First-principles data

PBEsol gives neutral v$_\text{Sc}$ in rock-salt scandium arsenide (32-atom supercell, As-rich conditions) a formation enthalpy of 2.57 eV.